First-principles data

We ran DFT (r2SCAN) on F₆LiNaPd (space group P4₂nm) and found that its energy separation ΔE to the next valence band is 0.00 eV.

We ran r²SCAN+rVV10 on GaTaBr6 (space group C2/m) and found that its valence-band density-of-states effective mass is 1.6 m_e, its effective density of states for holes at T = 300 K is 4.9e+19 per cm³ and its energy separation ΔE to the next valence band is 1.44 eV.